Simulation summary

glassy InGaZnO₄, Ga atom (with a share of the trapped electrons; neighbours O at 1.82, 1.87 and 1.94 Å; nearest metal In at 2.57 Å; 2.69 Å from the defect) at an O vacancy holding one H (charge -1; as H on metal; the missing O was bonded to 1 In, 1 Ga and 2 Zn; nearest metals Zn at 1.9 Å, Zn at 2.1 Å, In at 2.7 Å, Ga at 2.7 Å and Zn at 3.1 Å) | r²SCAN (remark: a learned potential made the glass; metals trap two of the electrons, and in HSE06 such forms are almost never as stable as charge +1) | excess s-electron population in the atomic sphere over that of the same atom in the absence of the defect 0.07